Relaxed structures from a DFT study of these cases:
- TiBr4 adsorbed on a full inhibitor layer of (dimethylamino)trimethylsilane (bound by SiMe3(NMe2) + H* → SiC3H9* + C2H7N; 2.8 per nm²) on amorphous SiO2 with 4.1 OH per nm²
- the reaction O-[C3H9Si]* + TiBr4 → O-TiBr3* + [C3H9Si]Br at a full inhibitor layer of (dimethylamino)trimethylsilane (bound by SiMe3(NMe2) + H* → SiC3H9* + C2H7N; 2.8 per nm²) on amorphous SiO2 with 4.1 OH per nm²
- the reaction O-H* + TiBr4 → O-TiBr3* + HBr at a full inhibitor layer of (dimethylamino)trimethylsilane (bound by SiMe3(NMe2) + H* → SiC3H9* + C2H7N; 2.8 per nm²) on amorphous SiO2 with 4.1 OH per nm²
- TiBr4 adsorbed on a full inhibitor layer of (dimethylamino)trimethylsilane (bound by SiMe3(NMe2) + H* → SiC3H9* + C2H7N; 2.8 per nm²), less one molecule per cell, on amorphous SiO2 with 4.1 OH per nm²
- the reaction O-H* + TiBr4 → O-TiBr3* + HBr at a full inhibitor layer of (dimethylamino)trimethylsilane (bound by SiMe3(NMe2) + H* → SiC3H9* + C2H7N; 2.8 per nm²), less one molecule per cell, on amorphous SiO2 with 4.1 OH per nm²
- the reaction O-[C3H9Si]* + TiBr4 → O-TiBr3* + [C3H9Si]Br at a full inhibitor layer of (dimethylamino)trimethylsilane (bound by SiMe3(NMe2) + H* → SiC3H9* + C2H7N; 2.8 per nm²), less one molecule per cell, on amorphous SiO2 with 4.1 OH per nm²

They can include metastable forms and reference structures, such as a clean host or a free molecule. Learned potentials proposed many of the starting structures, and made any amorphous part.

A slab (Br4C12H44O60Si33Ti), relaxed in r2SCAN+rVV10 with the first 34 atoms held:
154
Lattice="12.0481 0 0 -0.1842 12.0409 0 0 0 30" pbc="T T F"
H 6.495 8.504 6
H 1.397 2.37 6.221
H 5.891 4.253 6.189
H 11.44 11.547 6.235
O 0.269 11.591 6.618
O 0.771 2.226 6.933
O 8.161 3.645 7.092
H 10.633 4.226 7.212
Si 6.606 3.958 7.436
Si 6.571 8.685 7.449
Si 0.771 0.764 7.654
O 7.192 10.182 7.744
H 2.94 4.14 7.884
Si 9.444 3.98 8.027
O 5.941 2.668 8.148
O 7.549 7.546 8.092
O 5.076 8.57 8.086
O 2.237 0.405 8.21
O 6.488 5.182 8.481
O 9.145 0.083 8.704
O 11.695 0.874 8.784
O 9.067 5.368 8.81
O 3.884 10.753 8.875
O 9.703 2.679 8.951
Si 7.654 6.183 8.968
Si 7.948 10.878 9.001
Si 3.326 0.06 9.346
Si 10.2 1.178 9.301
Si 4.285 9.267 9.312
O 8.806 9.659 9.647
O 2.968 8.441 9.835
O 6.863 11.426 10.101
O 5.329 9.28 10.562
O 2.308 11.819 10.685
Si 3.007 4.297 9.328
O 3.023 5.894 9.454
O 4.472 1.161 9.663
Si 5.357 2.517 9.657
O 4.371 3.741 9.99
O 1.793 3.6 10.149
O 7.297 6.458 10.514
Si 2.855 7.017 10.57
O 6.549 2.645 10.754
O 10.338 1.101 10.91
Si 9.213 9.493 11.213
O 1.413 6.766 11.274
O 10.685 10.047 11.507
O 11.749 3.256 11.584
O 4.144 7.029 11.575
Si 1.318 3.311 11.674
O 9.023 7.973 11.701
Si 7.109 11.481 11.719
O 9.047 3.18 11.771
Si 10.454 2.361 11.94
Si 7.69 7.083 11.938
Si 4.983 8.393 11.911
Si 7.597 2.468 11.971
Si 2.004 0.291 12.132
O 7.894 0.884 12.071
O 8.196 10.372 12.095
O 1.993 1.923 12.212
O 0.317 11.844 12.391
O 6.424 7.962 12.522
O 1.748 4.566 12.64
Si 1.196 6.102 12.748
Si 11.382 10.652 12.836
O 5.907 11.228 12.779
O 4.01 9.242 12.873
O 8.017 5.962 13.035
O 2.76 11.607 13.239
O 10.69 1.856 13.448
O 7.038 2.882 13.435
O 11.75 6.063 13.375
O 0.193 9.396 13.394
O 1.95 7.206 13.688
Si 3.368 10.273 13.941
O 10.319 11.317 13.887
Si 1.137 8.477 14.343
Si 5.917 11.339 14.424
Si 10.177 0.763 14.525
Si 8.356 6.163 14.619
H 6.691 7.633 14.741
O 6.052 0.862 14.809
O 8.627 1.163 14.818
Si 7.222 1.969 14.78
H 4.122 3.248 14.781
H 4.891 4.841 14.797
O 9.748 6.991 14.756
Si 11.275 6.5 14.891
O 2.287 9.485 14.854
H 1.895 0.986 15.034
O 4.519 10.731 14.957
O 7.119 10.557 15.138
O 7.137 6.993 15.306
C 4.42 4.08 15.425
O 8.648 4.793 15.379
O 0.129 7.781 15.398
H 1.283 2.525 15.637
H 7.958 4.186 15.705
H 3.507 4.512 15.845
O 10.912 0.875 15.942
C 1.602 1.524 15.939
O 11.503 5.299 15.923
H 0.076 10.305 16.022
O 6.97 2.922 16.066
H 9.901 10.118 16.188
H 9.176 8.534 16.394
H 2.498 1.621 16.554
Si 0.244 0.612 16.824
Si 5.564 3.532 16.785
C 9.194 9.546 16.79
Si 7.525 10.329 16.754
C 0.405 10.83 16.917
H 1.475 10.647 17.034
H 6.176 8.272 17.111
H 8.588 0.555 17.339
H 4.618 1.288 17.266
H 10.105 2.969 17.326
H 6.573 5.746 17.292
H 5.234 9.738 17.416
C 6.213 9.273 17.542
H 6.837 0.477 17.567
Si 11.395 5.091 17.571
H 1.363 3.627 17.652
C 7.582 11.956 17.664
C 4.813 2.197 17.838
H 9.09 4.325 17.809
Br 2.795 7.914 17.84
H 9.577 9.511 17.814
H -0.114 10.373 17.763
C 6.094 4.948 17.862
H 1.771 5.324 17.891
C 10.061 3.855 17.962
C 1.041 4.55 18.135
H 9.929 7.009 18.101
H 11.621 7.519 18.093
H 3.863 2.546 18.256
H 5.216 5.377 18.352
C 10.944 6.71 18.375
C 12.022 1.158 18.581
H 6.779 4.614 18.645
H 6.403 9.173 18.615
H 5.467 1.944 18.674
H 11.978 2.231 18.736
H 7.721 11.747 18.729
H 11.094 0.72 18.961
H 10.119 3.531 19.005
H 0.794 0.761 19.188
H 1.073 4.395 19.217
H 10.972 6.607 19.463
Br 3.515 11.256 19.526
Ti 2.874 9.045 19.858
Br 0.761 9.031 20.823
Br 4.383 7.985 21.271

A slab (C12H44O60Si33), relaxed in r2SCAN+rVV10 with the first 34 atoms held:
149
Lattice="12.0481 0 0 -0.1842 12.0409 0 0 0 27.5" pbc="T T F"
H 6.495 8.504 6
H 1.397 2.37 6.221
H 5.891 4.253 6.189
H 11.44 11.547 6.235
O 0.269 11.591 6.618
O 0.771 2.226 6.933
O 8.161 3.645 7.092
H 10.633 4.226 7.212
Si 6.606 3.958 7.436
Si 6.571 8.685 7.449
Si 0.771 0.764 7.654
O 7.192 10.182 7.743
H 2.94 4.14 7.884
Si 9.444 3.98 8.027
O 5.941 2.668 8.148
O 7.549 7.546 8.092
O 5.076 8.57 8.086
O 2.237 0.405 8.21
O 6.488 5.182 8.481
O 9.145 0.083 8.704
O 11.695 0.874 8.784
O 9.067 5.368 8.81
O 3.884 10.753 8.875
O 9.703 2.679 8.951
Si 7.654 6.183 8.968
Si 7.948 10.878 9
Si 3.326 0.06 9.347
Si 10.2 1.178 9.301
Si 4.285 9.267 9.312
O 8.806 9.659 9.647
O 2.968 8.441 9.835
O 6.863 11.426 10.101
O 5.329 9.28 10.562
O 2.308 11.819 10.685
Si 3.008 4.298 9.328
O 3.025 5.895 9.454
O 4.472 1.161 9.663
Si 5.357 2.517 9.658
O 4.371 3.741 9.99
O 1.793 3.605 10.15
O 7.296 6.458 10.514
Si 2.856 7.018 10.571
O 6.546 2.645 10.76
O 10.334 1.098 10.91
Si 9.209 9.491 11.214
O 1.413 6.769 11.271
O 10.681 10.045 11.509
O 11.747 3.251 11.582
O 4.143 7.03 11.576
Si 1.315 3.313 11.674
O 9.019 7.971 11.703
Si 7.107 11.481 11.719
O 9.048 3.178 11.769
Si 10.453 2.357 11.94
Si 7.686 7.081 11.94
Si 4.981 8.395 11.912
Si 7.598 2.467 11.974
Si 1.998 0.295 12.127
O 7.892 0.883 12.074
O 8.194 10.372 12.097
O 1.997 1.927 12.211
O 0.304 11.862 12.373
O 6.421 7.962 12.524
O 1.733 4.57 12.644
Si 1.186 6.108 12.745
Si 11.388 10.658 12.828
O 5.901 11.225 12.773
O 4.006 9.242 12.876
O 8.006 5.955 13.036
O 2.741 11.599 13.236
O 10.688 1.852 13.448
O 7.054 2.879 13.446
O 11.733 6.085 13.357
O 0.226 9.413 13.367
O 1.942 7.203 13.694
Si 3.358 10.272 13.943
O 10.335 11.311 13.898
Si 1.139 8.485 14.337
Si 5.909 11.336 14.416
Si 10.189 0.759 14.532
Si 8.343 6.151 14.622
O 9.726 6.997 14.748
O 6.06 0.858 14.803
O 8.636 1.143 14.826
Si 7.237 1.957 14.784
H 4.144 3.189 14.779
H 4.92 4.777 14.783
H 6.672 7.612 14.757
Si 11.26 6.526 14.872
O 2.29 9.48 14.869
H 1.902 0.946 14.963
O 4.507 10.746 14.952
O 7.099 10.538 15.136
O 7.116 6.964 15.315
C 4.438 4.027 15.415
O 8.653 4.786 15.386
O 0.103 7.813 15.378
H 1.307 2.491 15.562
H 7.971 4.177 15.721
H 3.523 4.47 15.818
O 10.93 0.887 15.945
C 1.63 1.492 15.867
O 11.51 5.334 15.909
O 6.988 2.899 16.08
H 0.064 10.297 16.055
H 9.826 9.995 16.219
H 2.54 1.595 16.461
H 9.056 8.439 16.477
Si 0.279 0.62 16.8
Si 5.569 3.488 16.789
C 9.099 9.464 16.836
Si 7.454 10.297 16.761
C 0.37 10.83 16.953
H 5.988 8.311 17.05
H 1.419 10.595 17.142
H 4.62 1.237 17.271
H 6.546 5.713 17.301
H 8.612 0.475 17.358
H 10.221 3.031 17.386
H 6.857 0.494 17.542
H 1.545 3.809 17.497
C 6.091 9.286 17.529
H 5.131 9.802 17.468
Si 11.499 5.165 17.562
C 7.565 11.924 17.666
C 4.81 2.151 17.838
H 1.863 5.52 17.792
H 11.825 10.427 17.777
H 9.215 4.39 17.873
C 6.09 4.902 17.872
H 9.473 9.457 17.863
C 10.191 3.923 18.014
C 1.193 4.69 18.036
H 11.737 7.595 18.064
H 3.856 2.504 18.242
H 10.05 7.083 18.154
H 5.217 5.313 18.387
C 11.076 6.785 18.378
C 0.097 1.251 18.541
H 0.139 2.331 18.641
H 6.797 4.569 18.635
H 6.312 9.114 18.586
H 5.452 1.901 18.686
H 7.667 11.713 18.735
H 11.203 0.905 18.976
H 0.909 0.826 19.139
H 10.27 3.612 19.058
H 1.286 4.493 19.107
H 11.156 6.683 19.465

A slab (Br4C12H44O60Si33Ti), relaxed in r2SCAN+rVV10 with the first 34 atoms held:
154
Lattice="12.0481 0 0 -0.1842 12.0409 0 0 0 30" pbc="T T F"
H 6.495 8.504 6
H 1.397 2.37 6.221
H 5.891 4.253 6.189
H 11.44 11.547 6.235
O 0.269 11.591 6.618
O 0.771 2.226 6.933
O 8.161 3.645 7.092
H 10.633 4.226 7.212
Si 6.606 3.958 7.436
Si 6.571 8.685 7.449
Si 0.771 0.764 7.654
O 7.192 10.182 7.744
H 2.94 4.14 7.884
Si 9.444 3.98 8.027
O 5.941 2.668 8.148
O 7.549 7.546 8.092
O 5.076 8.57 8.086
O 2.237 0.405 8.21
O 6.488 5.182 8.481
O 9.145 0.083 8.704
O 11.695 0.874 8.784
O 9.067 5.368 8.81
O 3.884 10.753 8.875
O 9.703 2.679 8.951
Si 7.654 6.183 8.968
Si 7.948 10.878 9.001
Si 3.326 0.06 9.346
Si 10.2 1.178 9.301
Si 4.285 9.267 9.312
O 8.806 9.659 9.647
O 2.968 8.441 9.835
O 6.863 11.426 10.101
O 5.329 9.28 10.562
O 2.308 11.819 10.685
Si 3.035 4.298 9.325
O 3.079 5.894 9.448
O 4.475 1.155 9.66
Si 5.364 2.503 9.651
O 4.389 3.729 10.004
O 1.807 3.609 10.128
O 7.348 6.411 10.549
Si 2.87 7.016 10.559
O 6.583 2.599 10.716
O 10.365 1.113 10.908
O 1.415 6.749 11.228
Si 9.197 9.481 11.213
O 10.649 10.094 11.478
O 11.792 3.268 11.603
O 4.132 7.047 11.591
O 9.083 3.186 11.715
Si 1.361 3.325 11.664
O 9.05 7.957 11.694
Si 7.109 11.471 11.719
Si 7.657 2.434 11.907
Si 10.491 2.374 11.935
Si 4.985 8.404 11.925
Si 7.715 7.073 11.979
Si 1.969 0.31 12.111
O 7.958 0.854 12.06
O 8.145 10.317 12.103
O 2.034 1.94 12.196
O 0.252 11.939 12.334
O 6.432 7.961 12.501
O 1.843 4.582 12.605
Si 1.228 6.099 12.707
Si 11.34 10.73 12.793
O 5.89 11.272 12.769
O 4.026 9.261 12.907
O 8.059 6.052 13.187
O 2.668 11.592 13.227
H 5.618 4.872 13.253
O 11.801 5.951 13.35
O 0.206 9.505 13.325
O 7.091 2.869 13.353
O 10.665 1.902 13.462
O 1.9 7.261 13.643
O 10.249 11.364 13.833
H 4.034 5.261 13.908
Si 3.309 10.288 13.94
C 5.098 5.188 14.155
H 3.997 2.246 14.269
Si 1.064 8.53 14.288
H 5.444 6.184 14.431
Si 5.865 11.369 14.413
Si 10.188 0.794 14.545
H 7.663 8.694 14.596
Si 7.251 2.036 14.744
Si 8.437 6.486 14.727
O 6.141 0.881 14.802
O 8.663 1.272 14.931
Si 11.523 6.294 14.936
O 8.356 8.087 14.878
O 2.233 9.493 14.861
O 4.423 10.864 14.932
O 9.955 6.125 15.11
O -0.035 7.834 15.245
O 6.956 10.466 15.181
C 3.913 2.691 15.262
H 2.941 3.194 15.304
Si 5.204 3.977 15.557
O 6.736 3.173 15.826
O 7.558 5.642 15.796
O 11.028 0.812 15.891
O 0.323 5.374 15.947
H 2.059 0.378 16.007
H 3.925 1.889 15.998
H 11.269 9.988 16.239
H 2.802 7.048 16.339
H 6.176 7.722 16.468
H 1.551 1.944 16.636
H 4.747 8.771 16.594
Si 6.804 10.101 16.845
C 1.595 0.88 16.861
H 4.016 5.519 16.883
Br 9.84 3.593 17.026
C 5.747 8.578 16.99
H 9.054 9.091 17.048
H 0.798 10.066 17.027
Si 11.939 0.216 17.147
C 4.85 4.867 17.149
C 11.807 10.395 17.095
Ti 7.737 4.54 17.258
C 2.238 7.113 17.272
H 1.769 8.098 17.3
H 9.074 10.841 17.31
H 4.96 11.714 17.357
Si 0.924 5.795 17.463
C 8.519 9.92 17.507
H 6.73 0.412 17.62
H 2.305 3.728 17.613
H 5.577 5.566 17.579
H 2.248 0.742 17.727
C 5.976 11.526 17.709
H 4.519 4.2 17.94
H 11.085 7.312 18.008
H 5.638 8.295 18.041
H 11.37 9.944 17.986
H 2.951 7.068 18.099
C 1.574 4.241 18.237
H 0.758 3.544 18.438
C 11.631 6.518 18.523
H 8.5 9.77 18.589
H 10.151 0.533 18.834
C 11.209 0.795 18.755
Br 8.056 6.309 18.807
H 5.916 11.295 18.777
H 11.29 1.872 18.903
H 10.909 5.772 18.854
Br 6.866 2.996 18.992
H 2.06 4.475 19.188
H 0.036 6.961 19.415
H 11.731 0.305 19.582
H 5.564 4.637 20.221
Br 4.667 5.586 20.833

A slab (Br3C12H43O60Si33Ti), relaxed in r2SCAN+rVV10 with the first 34 atoms held:
152
Lattice="12.0481 0 0 -0.1842 12.0409 0 0 0 30" pbc="T T F"
H 6.495 8.504 6
H 1.397 2.37 6.221
H 5.891 4.253 6.189
H 11.44 11.547 6.235
O 0.269 11.591 6.618
O 0.771 2.226 6.933
O 8.161 3.645 7.092
H 10.633 4.226 7.212
Si 6.606 3.958 7.436
Si 6.571 8.685 7.449
Si 0.771 0.764 7.654
O 7.192 10.182 7.744
H 2.94 4.14 7.884
Si 9.444 3.98 8.027
O 5.941 2.668 8.148
O 7.549 7.546 8.092
O 5.076 8.57 8.086
O 2.237 0.405 8.21
O 6.488 5.182 8.481
O 9.145 0.083 8.704
O 11.695 0.874 8.784
O 9.067 5.368 8.81
O 3.884 10.753 8.875
O 9.703 2.679 8.951
Si 7.654 6.183 8.968
Si 7.948 10.878 9.001
Si 3.326 0.06 9.346
Si 10.2 1.178 9.301
Si 4.285 9.267 9.312
O 8.806 9.659 9.647
O 2.968 8.441 9.835
O 6.863 11.426 10.101
O 5.329 9.28 10.562
O 2.308 11.819 10.685
Si 3.037 4.3 9.323
O 3.092 5.896 9.44
O 4.475 1.154 9.66
Si 5.364 2.502 9.652
O 4.387 3.728 10.004
O 1.805 3.618 10.124
O 7.349 6.413 10.551
Si 2.874 7.014 10.554
O 6.577 2.6 10.723
O 10.359 1.114 10.908
O 1.416 6.744 11.213
Si 9.196 9.478 11.213
O 10.649 10.092 11.471
O 11.788 3.273 11.589
O 4.131 7.046 11.593
O 9.076 3.19 11.707
Si 1.357 3.33 11.657
O 9.044 7.956 11.704
Si 7.11 11.47 11.72
Si 7.652 2.437 11.913
Si 10.486 2.382 11.926
Si 4.981 8.406 11.925
Si 7.707 7.072 11.986
Si 1.964 0.317 12.107
O 7.95 0.855 12.066
O 8.151 10.32 12.102
O 2.032 1.945 12.189
O 0.245 11.95 12.319
O 6.425 7.965 12.505
O 1.838 4.583 12.603
Si 1.225 6.101 12.694
Si 11.338 10.739 12.782
O 5.896 11.255 12.774
O 4.015 9.264 12.899
O 8.036 6.051 13.197
O 2.656 11.599 13.228
H 5.557 4.858 13.348
O 11.792 5.958 13.324
O 0.21 9.518 13.311
O 7.101 2.872 13.365
O 10.661 1.918 13.453
O 1.894 7.266 13.629
O 10.249 11.376 13.821
Si 3.299 10.292 13.933
H 3.981 5.243 14.028
H 3.972 2.201 14.336
C 5.047 5.161 14.261
Si 1.058 8.535 14.271
Si 5.865 11.355 14.417
Si 10.201 0.805 14.537
H 5.403 6.15 14.549
H 7.638 8.668 14.63
Si 8.421 6.463 14.744
O 6.156 0.867 14.798
Si 7.26 2.028 14.75
O 8.678 1.273 14.945
Si 11.515 6.301 14.91
O 8.327 8.061 14.923
O 2.227 9.493 14.856
O 4.413 10.867 14.925
O 9.952 6.122 15.091
O -0.047 7.841 15.222
O 6.934 10.446 15.211
C 3.901 2.622 15.34
H 2.922 3.108 15.413
Si 5.181 3.923 15.638
O 6.734 3.146 15.845
O 7.575 5.594 15.817
O 11.087 0.835 15.855
O 0.333 5.386 15.914
H 3.942 1.804 16.058
H 2.073 0.298 16.201
H 2.845 6.989 16.325
H 11.011 9.978 16.253
H 6.163 7.662 16.459
H 4.705 8.681 16.5
H 0.633 9.997 16.823
H 1.618 1.834 16.939
C 5.686 8.512 16.948
Si 6.715 10.058 16.862
Br 9.921 3.614 16.984
C 11.671 10.349 17.038
C 1.574 0.754 17.061
H 3.962 5.364 17.06
H 8.983 9.113 17.123
Si 11.866 0.167 17.163
C 2.256 7.104 17.238
H 1.818 8.103 17.222
Ti 7.788 4.473 17.274
C 4.856 4.77 17.26
Si 0.907 5.824 17.432
H 4.785 11.561 17.36
H 8.928 10.832 17.548
H 6.504 0.368 17.603
H 5.576 5.51 17.625
C 8.393 9.883 17.616
H 2.264 3.746 17.657
C 5.813 11.448 17.71
H 11.061 7.359 17.906
H 2.144 0.489 17.956
H 5.528 8.235 17.994
H 11.35 9.883 17.971
H 4.636 4.077 18.069
H 2.947 7.073 18.085
C 1.517 4.272 18.249
H 0.687 3.587 18.432
C 11.606 6.586 18.455
H 9.956 0.591 18.704
C 11.038 0.739 18.728
H 8.306 9.629 18.676
H 10.882 5.851 18.805
Br 8.032 6.244 18.848
H 5.777 11.231 18.782
H 11.213 1.795 18.931
Br 7.03 2.854 18.944
H 1.97 4.51 19.215
H -0.001 7.064 19.335
H 11.432 0.167 19.573

A slab (C12H44O60Si33), relaxed in r2SCAN+rVV10 with the first 34 atoms held:
149
Lattice="12.0481 0 0 -0.1842 12.0409 0 0 0 27.5" pbc="T T F"
H 6.495 8.504 6
H 1.397 2.37 6.221
H 5.891 4.253 6.189
H 11.44 11.547 6.235
O 0.269 11.591 6.618
O 0.771 2.226 6.933
O 8.161 3.645 7.092
H 10.633 4.226 7.212
Si 6.606 3.958 7.436
Si 6.571 8.685 7.449
Si 0.771 0.764 7.654
O 7.192 10.182 7.743
H 2.94 4.14 7.884
Si 9.444 3.98 8.027
O 5.941 2.668 8.148
O 7.549 7.546 8.092
O 5.076 8.57 8.086
O 2.237 0.405 8.21
O 6.488 5.182 8.481
O 9.145 0.083 8.704
O 11.695 0.874 8.784
O 9.067 5.368 8.81
O 3.884 10.753 8.875
O 9.703 2.679 8.951
Si 7.654 6.183 8.968
Si 7.948 10.878 9
Si 3.326 0.06 9.347
Si 10.2 1.178 9.301
Si 4.285 9.267 9.312
O 8.806 9.659 9.647
O 2.968 8.441 9.835
O 6.863 11.426 10.101
O 5.329 9.28 10.562
O 2.308 11.819 10.685
Si 3.023 4.308 9.327
O 3.075 5.902 9.462
O 4.474 1.155 9.657
Si 5.362 2.506 9.665
O 4.373 3.728 9.994
O 1.786 3.653 10.146
O 7.289 6.465 10.512
Si 2.878 7.025 10.573
O 6.514 2.601 10.811
O 10.33 1.094 10.902
Si 9.195 9.45 11.209
O 1.428 6.79 11.257
O 11.706 3.299 11.527
O 10.676 9.996 11.459
O 4.13 7.058 11.614
O 9.016 3.151 11.738
Si 1.272 3.348 11.653
O 9.01 7.937 11.727
Si 7.11 11.45 11.724
Si 10.441 2.37 11.909
Si 4.975 8.423 11.936
Si 7.594 2.415 12.006
Si 7.659 7.064 11.959
Si 1.952 0.326 12.097
O 7.919 0.837 12.095
O 8.191 10.335 12.097
O 1.943 1.957 12.184
O 0.256 11.881 12.26
O 6.412 7.962 12.523
O 1.671 4.591 12.653
Si 1.168 6.143 12.719
Si 11.405 10.644 12.741
O 5.913 11.199 12.791
O 3.984 9.294 12.883
O 7.951 5.886 13.009
O 11.684 6.203 13.25
O 0.309 9.431 13.237
O 2.646 11.641 13.244
O 10.757 1.832 13.387
O 7.114 2.779 13.517
O 1.912 7.198 13.729
O 10.371 11.262 13.844
Si 3.305 10.332 13.932
Si 1.124 8.525 14.296
O 9.452 4.167 14.373
Si 8.632 5.574 14.441
Si 5.922 11.226 14.443
Si 10.351 0.724 14.483
Si 11.266 6.574 14.794
O 9.674 6.784 14.796
O 6.32 0.702 14.91
O 8.837 1.104 14.934
Si 7.416 1.88 14.86
H 4.125 3.215 14.907
H 10.244 4.101 14.921
H 5.639 7.307 14.93
O 2.25 9.519 14.878
O 4.421 10.878 14.934
H 5.162 4.648 14.962
O 6.889 10.159 15.16
O -0.01 7.928 15.296
C 4.572 3.96 15.571
O 7.521 5.497 15.607
H 4.283 8.214 15.633
O 11.324 0.866 15.752
O 11.699 5.356 15.757
C 5.28 7.816 15.826
H 7.443 4.58 15.92
H 3.764 4.541 16.02
O 7.119 2.806 16.16
H 1.987 3.434 16.366
H 8.797 8.234 16.396
Si 6.467 9.121 16.424
H 10.829 9.853 16.405
H 2.39 6.49 16.643
H 5.185 7.051 16.602
H 0.428 2.723 16.73
H 4.521 0.946 16.823
H 1.511 11.132 16.755
Si 5.63 3.169 16.884
H 9.381 10.711 16.916
C 1.169 3.436 17.089
C 7.994 8.325 17.124
Si 11.538 0.102 17.215
Si 0.409 5.119 17.225
C 10.433 10.538 17.157
H 1.883 0.746 17.33
C 1.713 6.42 17.498
H 7.744 7.315 17.455
H 4.717 10.547 17.514
C 1.127 11.869 17.463
C 4.841 1.648 17.594
H 1.282 7.408 17.665
C 5.678 10.114 17.794
H 6.475 5.28 17.902
H 1.559 3.079 18.045
H 8.367 8.886 17.981
H 10.469 10.026 18.122
H 6.34 10.923 18.117
H 3.959 1.94 18.172
H 5.516 1.122 18.272
H 9.756 1.434 18.269
C 6.038 4.349 18.264
H 10.336 4.476 18.323
H 2.318 6.165 18.374
C 10.783 1.174 18.543
C 11.127 5.203 18.524
H 10.667 6.195 18.539
H 1.327 11.493 18.47
H 11.33 2.102 18.712
H 5.519 9.462 18.658
H 5.13 4.597 18.82
H 6.74 3.894 18.968
H 10.745 0.633 19.492
H 11.519 5.001 19.523

A slab (Br4C12H44O60Si33Ti), relaxed in r2SCAN+rVV10 with the first 34 atoms held:
154
Lattice="12.0481 0 0 -0.1842 12.0409 0 0 0 30" pbc="T T F"
H 6.495 8.504 6
H 1.397 2.37 6.221
H 5.891 4.253 6.189
H 11.44 11.547 6.235
O 0.269 11.591 6.618
O 0.771 2.226 6.933
O 8.161 3.645 7.092
H 10.633 4.226 7.212
Si 6.606 3.958 7.436
Si 6.571 8.685 7.449
Si 0.771 0.764 7.654
O 7.192 10.182 7.744
H 2.94 4.14 7.884
Si 9.444 3.98 8.027
O 5.941 2.668 8.148
O 7.549 7.546 8.092
O 5.076 8.57 8.086
O 2.237 0.405 8.21
O 6.488 5.182 8.481
O 9.145 0.083 8.704
O 11.695 0.874 8.784
O 9.067 5.368 8.81
O 3.884 10.753 8.875
O 9.703 2.679 8.951
Si 7.654 6.183 8.968
Si 7.948 10.878 9.001
Si 3.326 0.06 9.346
Si 10.2 1.178 9.301
Si 4.285 9.267 9.312
O 8.806 9.659 9.647
O 2.968 8.441 9.835
O 6.863 11.426 10.101
O 5.329 9.28 10.562
O 2.308 11.819 10.685
Si 2.999 4.314 9.326
O 3.001 5.903 9.514
O 4.472 1.162 9.66
Si 5.355 2.518 9.666
O 4.355 3.738 9.989
O 1.75 3.632 10.1
O 7.332 6.431 10.539
Si 2.821 7.047 10.61
O 6.515 2.639 10.808
O 10.345 1.104 10.9
Si 9.182 9.462 11.215
O 1.368 6.85 11.317
O 10.667 10.004 11.431
O 11.695 3.334 11.549
Si 1.258 3.369 11.619
O 4.087 7.075 11.64
O 9.047 3.181 11.719
Si 7.114 11.482 11.715
O 9.005 7.952 11.755
Si 10.453 2.37 11.918
Si 4.964 8.428 11.936
O 7.946 0.868 12.042
Si 7.623 2.444 11.977
Si 7.672 7.054 11.991
Si 1.946 0.353 12.079
O 1.918 1.978 12.141
O 8.176 10.349 12.1
O 0.244 11.923 12.217
O 6.396 7.935 12.52
O 1.702 4.629 12.585
Si 11.443 10.648 12.683
Si 1.152 6.156 12.778
O 5.897 11.293 12.765
O 4.003 9.334 12.875
H 3.801 3.475 13.013
O 7.984 5.937 13.118
O 0.435 9.469 13.072
O 2.653 11.695 13.233
O 10.758 1.804 13.389
O 7.212 2.816 13.501
O 11.737 6.076 13.485
H 4.17 1.83 13.583
O 1.905 7.239 13.757
O 10.435 11.21 13.834
C 4.169 2.884 13.851
Si 3.324 10.387 13.916
H 5.192 3.2 14.023
Si 1.135 8.609 14.242
Si 5.921 11.344 14.416
Si 10.359 0.667 14.468
O 9.423 4.153 14.497
H 0.866 3.524 14.607
Si 8.645 5.575 14.552
O 8.814 0.988 14.831
Si 7.47 1.881 14.82
O 6.272 0.82 14.888
H 5.86 7.561 14.925
O 2.262 9.584 14.85
O 4.447 10.918 14.915
Si 11.328 6.644 14.983
O 9.715 6.722 14.982
H 1.255 1.875 15.103
H 3.249 5.756 15.054
O 6.984 10.347 15.091
O -0.097 8.144 15.181
C 1.404 2.928 15.344
H 9.976 3.951 15.263
Si 3.215 3.309 15.374
H 4.769 5.13 15.68
O 7.488 5.457 15.716
H 4.54 8.423 15.688
O 11.25 0.816 15.786
C 3.683 5.054 15.769
H 6.938 6.232 15.891
C 5.54 8.023 15.865
O 7.334 2.797 16.147
O 11.94 5.786 16.204
H 0.941 3.109 16.314
H 9.113 8.862 16.263
H 2.512 7.328 16.443
Si 6.694 9.377 16.43
H 5.416 7.255 16.631
H 11.713 9.923 16.68
H 3.413 5.36 16.777
H 1.128 10.893 16.894
C 8.333 8.706 17.01
Br 4.019 2.08 17.102
H 8.888 11.348 17.145
H 8.293 7.636 17.227
Si 11.353 0.208 17.334
C 0.128 10.698 17.29
C 1.979 7.512 17.373
H 1.651 8.551 17.376
H 4.907 10.742 17.495
Ti 7.343 3.732 17.651
Si 0.541 6.351 17.665
C 5.893 10.372 17.781
H 8.64 9.204 17.931
C 9.424 11.945 17.886
H 9.074 0.849 17.991
Br 9.614 4.217 17.999
H 10.885 8.115 17.987
H 6.511 11.23 18.06
H 1.194 1.591 18.161
H 1.82 4.248 18.151
H 2.71 7.392 18.18
H 0.245 10.301 18.302
C 0.148 1.436 18.433
H 11.687 2.397 18.417
Br 6.003 5.488 18.56
C 11.298 7.313 18.6
C 1.121 4.904 18.673
H 5.776 9.749 18.673
H 9.369 11.428 18.847
H 0.302 4.292 19.047
H 10.47 6.709 18.969
Br 6.991 2.138 19.336
H 0.125 1.07 19.464
H 1.648 5.304 19.545
H 11.78 7.783 19.464
